Simulation summary

| Crystal | Symmetry | Theory | Result |
|---|---|---|---|
| chalcopyrite BeSiN2 | I-42d | r²SCAN | me* in the ab plane 0.31 m_e; electron effective mass along [001] 0.54 m_e |
| Cl₅Hg₂Na | P1 | r²SCAN+rVV10 | electron effective mass at 23° from the normal to the ac plane 0.38 m_e; electron effective mass at 15° from [110] 0.68 m_e; electron effective mass at 15° from [11̄1̄] 0.87 m_e |
| Cs2NaTl3Br6 | C2/m | r²SCAN+rVV10 | effective mass of electrons at an angle of 4° to the crystallographic a axis 0.41 m_e; electron effective mass along b 0.45 m_e; electron effective mass at 4° from the normal to the ab plane 0.71 m_e |
| C₈H₈I₂ | P2₁/c | r²SCAN+rVV10 | electron effective mass at 12° from [101̄] 0.29 m_e; electron effective mass along b 1.2 m_e; effective electron mass m*e (∥ [101]) 8.2 m_e |
| Ag₂Cr₂PdS₆ | C2/m | r²SCAN | me* (12° from [001]) 0.97 m_e; effective mass of conduction electrons along a direction inclined 12° to the reciprocal lattice vector a* 1.3 m_e; electron effective mass along b 3.0 m_e |
| Cl₃OOs | P4₂/mnm | r²SCAN+rVV10 | me* in the ab plane 10 m_e |
| CuTa2O6 | P-1 | r²SCAN | me* at 9° from b 2.6 m_e; effective mass of conduction electrons along a direction inclined 9° to the reciprocal lattice vector a* 30 m_e |
| Na2S2O7 | P-1 | r²SCAN | electron effective mass at 22° from [011̄] 0.50 m_e; effective mass of electrons at an angle of 11° to the crystallographic a axis 0.61 m_e; electron effective mass at 18° from [11̄1̄] 0.65 m_e |